According to r2SCAN+rVV10, a surface Mo atom (bonded to 10 Mo, and to N and Mo of the adsorbate; 0.1 Å above the adsorbate-free surface's top heavy atom; one of 2 alike) beside intact adsorbed Mo(NtBu)2(NMe2)2 on clean Mo(110) (coverage 0.65 × 10¹⁴ cm⁻²) (remark: at best metastable, as a reacted form is lower) has a d_min(Mo–Mo) of 2.71 Å, a longest Mo–Mo bond of 3.26 Å, a d(Mo–N_ads) of 2.20 Å and a molybdenum–molybdenum bond length to the adsorbed species of 2.65 Å.